Simulation summary

r2SCAN meta-GGA run on amorphous InGaO_x (In/Ga = 1/1), Ga atom (bonded to 4 O; 3.03 Å from the defect) at an O vacancy with one H 2.6 Å away (charge -1; as H on metal; the missing O was bonded to 2 In and 1 Ga; the metals nearest to the vacant site are Ga at 1.6 Å, In at 1.9 Å, In at 2.0 Å, Ga at 3.6 Å and In at 3.7 Å) (remark: not checked against measurements; a learned potential made the glass; metals trap two of the electrons, and in HSE06 such forms are almost never as stable as charge +1; without the cell's charged background, about 0.2 eV higher per unit of positive charge; with the core hole its sign may differ) finished: initial-state Ga 1s binding-energy shift (relative to its element's mean in the defect-free film) = -0.30 eV, initial-state Ga 1s binding-energy shift (relative to the same atom without the defect) = -0.06 eV